{"compound": "Zr4RuRh", "space_group": "#123", "system": "(101) face, 15.6 Å slab", "method": "DFT-HSE06", "density of states within about 0.2 eV of the Fermi energy [states/eV per atom]": 0.659}
{"compound": "NiSe", "space_group": "#166", "system": "two-dimensional structure, layer count 4", "method": "optB86b-vdW", "density of states within about 0.2 eV of the Fermi energy [states/eV per atom]": 0.764}
{"compound": "LaNiRuGe2", "space_group": "#119", "system": "(100) face, 8.1 Å slab", "method": "DFT-PBEsol", "remark": "doubtful: the cells may differ in a second way, such as a distortion that only some of them made, so their differences needn't come from the stated change", "density of states within about 0.2 eV of the Fermi energy [states/eV per atom]": 0.634}
{"compound": "FeNiB2", "space_group": "#11", "method": "DFT-r2SCAN", "density of states within about 0.2 eV of the Fermi energy [states/eV per atom]": 0.390}